crystal	space group	functional	CBM effective mass [m_0]
Sn5SiC6	P31m, trigonal	PBE+D3	0.17
SnGeSiN4	P21/m, monoclinic	GLLB-SC	0.28